DFT results

At the MACE-MPA-0 (machine-learned potential) level, VMo5Sn2 (space group P-4m2) shows a lowest zone-centre optic mode frequency (negative when imaginary) of 88.48 cm^-1.
At the HSE06 level, MgHg5S6 (space group R32) (cell parameters taken from MgHg5Se6) shows a calculated band gap E_g of 0.58 eV.
According to PBEsol, Ni9GeSb2 (space group P4/mmm) has a lowest zone-centre optic mode frequency (negative when imaginary) of 87.30 cm^-1.
According to HSE06, Ti3MoSe6 (space group R-3) (on the lattice of Zr3MoSe6) (remark: doubtful) has a max. atomic spin moment m_s of 2.257 μB.
According to LDA (VWN), CoNiAl (space group I4mm) has a density of states within about 0.2 eV of the Fermi energy of 1.414 states/eV per atom, an avg. Fermi velocity v_F of 1.861 10⁵ m/s, a spin polarization near the Fermi level of -48.62 % and a max. atomic spin moment m_s of 0.506 μB.
According to PBEsol, Fe2Ni3Cu (space group P4/mmm) has a length of lattice vector a of 2.481 Å, a lattice constant c of 10.50 Å, a crystallographic density D_x of 9.022 g cm⁻³, an average nearest-neighbor distance of 2.465 Å, a shortest Ni–neighbor distance in the first coordination shell of 2.458 Å and a longest Ni bond length in the first coordination shell of 2.498 Å.
At the HSE06 level, CoRh3P4S4 (space group R3) (remark: doubtful) shows a m_e* of 0.62 m_0.
At the vdW-DF3-opt1 level, zinc gallate spinel (uniaxial [001] strain of -0.8%) shows an atomic volume of 10.4 A^3/atom.